Calculated properties

self-trapped holes (a peroxide at charge +2) in amorphous In-Ga-Zn oxide (In:Ga:Zn = 1:3:6), on atoms within a few Å of an O site at the top of the valence band, originally bonded to Zn at 1.87 Å, Zn at 1.91 Å, Zn at 1.92 Å
functional: HISS
remark: a learned potential made the glass; not checked against measurements, and a related check on crystals missed; one site in one model
(0/2+) charge transition level below the CBM: 2.60 eV
(0/2+) charge transition level above the VBM: 0.63 eV

N_O in a-In2O3, O site originally coordinated by three In atoms at 2.09, 2.14 and 2.17 Å
functional: DFT-HSE06
remark: a learned potential made the glass; not checked against measurements, and a related check on crystals missed; a single hole may be bound too weakly; one site in one model
(0/+) charge transition level below the CBM: -0.25 eV
(−/0) charge transition level below the CBM: -0.04 eV
(0/+) charge transition level above the VBM: 2.24 eV
(−/0) charge transition level above the VBM: 2.03 eV

O interstitial in low-density amorphous InGaZnO4 (5.53 g/cm³), at a site where it rests at charge 0 as a peroxide ion, with O bonded to Zn at 1.89 Å, In at 2.10 Å, and O bonded to Ga at 1.88 Å, Zn at 2.13 Å
functional: HSE06 (relaxed in HSE06)
remark: a learned potential made the glass; not checked against measurements, and a related check on crystals missed; one site in one model; includes a lasting rearrangement of the glass
(−/0) charge transition level below the CBM: 0.55 eV
(2−/−) charge transition level below the CBM: 1.22 eV
(2−/0) charge transition level above the VBM: 1.60 eV
(−/0) charge transition level above the VBM: 1.93 eV
(2−/−) charge transition level above the VBM: 1.27 eV

an O vacancy in amorphous In-Ga-Zn oxide (In:Ga:Zn = 2:3:1), mean over 3 sites with 2 In + 1 Ga around the O site
functional: DFT-HSE06
remark: a learned potential made the glass; not checked against measurements; the RPA puts such levels lower in energy; some of its traps are shallow in r2SCAN, and may ionise in a larger cell
(0/2+) charge transition level below the CBM: 0.15 eV
EC − ε(+2/0) after any downhill hop in each charge state: 0.17 eV
depth of the +2/0 charge-transition level below the conduction-band minimum, same site for both charge states: 0.32 eV

one Cl atom replacing one O atom in amorphous In-Ga-Zn oxide (In:Ga:Zn atomic ratio 10:1:1), former O site (originally 3 × In at 2.08/2.11/2.52 Å, 1 × Zn at 2.09 Å)
functional: DD-PBE0
remark: a learned potential made the glass; not checked against measurements; one site in one model; may include the glass's own relaxation; includes a lasting rearrangement of the glass
(−/+) charge transition level below the CBM: -1.22 eV

an O vacancy in amorphous In-Ga-Zn oxide (In:Ga:Zn = 3:1:2), 168-atom sample no. 5
functional: DFT-r2SCAN
remark: a learned potential made the glass; not checked against measurements; the RPA puts such levels lower in energy
EC − ε(+2/0) with each charge state at its lowest-energy site: -0.42 eV

two H at a single O vacancy site in Ga2O3 in the amorphous phase, average over sites
functional: DFT-HSE06
remark: a learned potential made the glass; not checked against measurements; the RPA puts such levels lower in energy
(0/2+) charge transition level below the CBM: 0.21 eV
EC − ε(+2/0) after any downhill hop in each charge state: 0.31 eV

substitutional N on the O site in amorphous In-Ga-O (In:Ga = 2:1), where the host O had one 1.83 Å bond to Ga and two bonds to In of 2.03 and 2.11 Å
functional: DFT-r2SCAN
remark: a learned potential made the glass; not checked against measurements, and a related check on crystals missed; the RPA puts such levels lower in energy; one site in one model
(−/+) charge transition level below the CBM: 0.38 eV

single H substituting for one O in amorphous In–Ga oxide of composition In:Ga = 1:1, mean over 3 sites with 2×In + 1×Ga around each
functional: DFT-HSE06
remark: a learned potential made the glass; not checked against measurements; the RPA puts such levels lower in energy; some of its traps are shallow in r2SCAN, and may ionise in a larger cell
(−/+) charge transition level below the CBM: -0.73 eV
EC − ε(+1/-1) after any downhill hop in each charge state: -0.87 eV

one N atom replacing one O atom in amorphous In-Ga-Zn oxide (In:Ga:Zn atomic ratio 1:4:1), at an O site with original bond lengths of 1.81 and 1.91 Å (Ga–O) and 2.12 Å (In–O)
functional: DFT-HSE06
remark: a learned potential made the glass; not checked against measurements, and a related check on crystals missed; a single hole may be bound too weakly; one site in one model
(0/+) charge transition level below the CBM: 0.94 eV
(−/0) charge transition level below the CBM: 1.19 eV
(0/+) charge transition level above the VBM: 1.82 eV
(−/0) charge transition level above the VBM: 1.57 eV

N on O's site in amorphous In-Ga oxide (In:Ga = 1:5), at an O site originally bonded to Ga at 1.80 Å, Ga at 1.85 Å, Ga at 1.95 Å
functional: DFT-HSE06
remark: a learned potential made the glass; not checked against measurements, and a related check on crystals missed; a single hole may be bound too weakly; one site in one model
(0/+) charge transition level below the CBM: 1.95 eV
(−/0) charge transition level below the CBM: 0.86 eV
(0/+) charge transition level above the VBM: 1.24 eV
(−/0) charge transition level above the VBM: 2.33 eV

Br adatom defect in free-standing monolayer h-BN
functional: rev-vdW-DF2
remark: the conduction band edge is a weakly bound state; its spin or shape changed in this method; such values missed their lab check
(0/+) charge transition level below the CBM: 5.19 eV

oxygen vacancy in amorphous indium–gallium–zinc oxide (In:Ga:Zn atomic ratio 4:2:3), 168-atom cell, configuration 5
functional: DD-PBE0
remark: a learned potential made the glass; not checked against measurements
EC − ε(+2/0) with each charge state at its lowest-energy site: 0.08 eV

substitutional N on the O site in amorphous In-Zn-O (In:Zn = 2:1), site: O, original bond lengths: O–Zn 1.94 and 2.03 Å, O–In 2.19 and 2.20 Å
functional: DFT-r2SCAN
remark: a learned potential made the glass; not checked against measurements, and a related check on crystals missed; a single hole may be bound too weakly; one site in one model
(0/+) charge transition level below the CBM: 0.40 eV
(0/+) charge transition level above the VBM: 0.44 eV

an interstitial O2 molecule in amorphous In-Zn oxide (In:Zn = 1:2), mean over sites beside voids
functional: DFT-HSE06
remark: a learned potential made the glass; not checked against measurements, and a related check on crystals missed
(2−/0) charge transition level below the CBM: 0.55 eV
(−/0) charge transition level below the CBM: 0.76 eV
(2−/−) charge transition level below the CBM: 0.37 eV

substitutional Cl on the O site in amorphous In-Ga-O (In:Ga = 3:1), average over sites
functional: DFT-r2SCAN
remark: a learned potential made the glass; not checked against measurements; some sites trap no further electrons; some of its traps are shallow in r2SCAN, and may ionise in a larger cell
(−/+) charge transition level below the CBM: -0.95 eV

O_i defect in amorphous Ga-Zn oxide, cation ratio Ga:Zn = 5:1, site optimized at q = 0 to a peroxide unit, with Ga neighbors 1.94 and 2.03 Å from one O and 1.91 and 2.08 Å from the other
functional: HISS
remark: a learned potential made the glass; not checked against measurements, and a related check on crystals missed; a single hole may be bound too weakly; one site in one model; a lower form of another sort isn't counted
(−/0) charge transition level below the CBM: 1.66 eV
(2−/−) charge transition level below the CBM: 2.82 eV
(−/0) charge transition level above the VBM: 2.73 eV
(2−/−) charge transition level above the VBM: 1.56 eV

interstitial hydrogen in amorphous indium gallium zinc oxide (In:Ga:Zn = 4:1:1), average over samples
functional: HSE06 (relaxed in HSE06)
remark: a learned potential made the glass; not checked against measurements; the RPA puts such levels lower in energy
+1/-1 charge-state transition level measured downward from the CBM (each charge at its preferred site, non-hydride configurations excluded at -1): -1.05 eV

O_i defect in amorphous In-Ga oxide, cation ratio In:Ga = 1:2, at a site where it rests at charge 0 as a peroxide ion, with O bonded to Ga at 2.01 Å, Ga at 2.10 Å, In at 2.45 Å, and O bonded to Ga at 1.94 Å, In at 2.33 Å
functional: HISS
remark: a learned potential made the glass; not checked against measurements, and a related check on crystals missed; a single hole may be bound too weakly; one site in one model
(−/0) charge transition level below the CBM: 1.02 eV
(2−/−) charge transition level below the CBM: 2.16 eV
(−/0) charge transition level above the VBM: 2.93 eV
(2−/−) charge transition level above the VBM: 1.79 eV

N on O's site in amorphous Ga-Zn oxide (Ga:Zn = 2:1), at an O site originally bonded to Ga at 1.85 Å, Ga at 2.03 Å, Zn at 2.12 Å, Zn at 2.15 Å
functional: DFT-r2SCAN
remark: a learned potential made the glass; not checked against measurements, and a related check on crystals missed; the RPA puts such levels lower in energy; one site in one model; includes a lasting rearrangement of the glass
(−/+) charge transition level below the CBM: 0.98 eV

interstitial oxygen in amorphous indium gallium zinc oxide (In:Ga:Zn = 3:1:1), at a site where it rests at charge 0 as a peroxide ion, with O bonded to Zn at 2.01 Å, Zn at 2.01 Å, Zn at 2.09 Å, and O bonded to Zn at 1.95 Å, In at 2.42 Å, Zn at 2.46 Å
functional: HISS
remark: a learned potential made the glass; not checked against measurements, and a related check on crystals missed; a single hole may be bound too weakly; one site in one model
(−/0) charge transition level below the CBM: 0.47 eV
(2−/−) charge transition level below the CBM: 1.70 eV
(−/0) charge transition level above the VBM: 2.83 eV
(2−/−) charge transition level above the VBM: 1.60 eV

an interstitial O2 molecule in amorphous Ga-Zn oxide (Ga:Zn = 1:5), at a site beside a void where it rests at charge 0 as a triplet O2 molecule, with O bonded to Zn at 2.29 Å, and O bonded to Zn at 2.44 Å
functional: DD-PBE0
remark: a learned potential made the glass; not checked against measurements, and a related check on crystals missed; one site in one model
(−/0) charge transition level below the CBM: 1.31 eV

interstitial oxygen in amorphous indium gallium zinc oxide (In:Ga:Zn = 2:1:1), at a site where it rests at charge 0 as a peroxide ion, with O bonded to Zn at 2.09 Å, Zn at 2.13 Å, In at 2.36 Å, and O bonded to Ga at 1.95 Å, Zn at 2.08 Å, In at 2.36 Å
functional: DD-PBE0
remark: a learned potential made the glass; not checked against measurements, and a related check on crystals missed; one site in one model; includes a lasting rearrangement of the glass
(2−/0) charge transition level below the CBM: 1.34 eV
(2−/0) charge transition level above the VBM: 1.91 eV

one N atom replacing one O atom in amorphous In-Ga-Zn oxide (In:Ga:Zn atomic ratio 2:2:1), O site with d(O–Ga) = 1.84 Å, d(O–Zn) = 2.02 Å, d(O–In) = 2.09 Å in the defect-free cell
functional: HSE06 (relaxed in HSE06)
remark: a learned potential made the glass; not checked against measurements, and a related check on crystals missed; the RPA puts such levels lower in energy; one site in one model
(−/+) charge transition level below the CBM: 0.67 eV